At the r2SCAN+rVV10 level, the etch step (*O)2SiF2 + Cl(g) → (*O)SiClF2 + *O• (Cl• breaking the Si-O back bond, from the Si side; once the site has reacted with 1 HF) on α-cristobalite SiO2(101) with 4.9 F atoms per nm² (1.63 nm² slab cell) shows a zero-point correction to the activation barrier from the adsorbed state of -0.05 eV.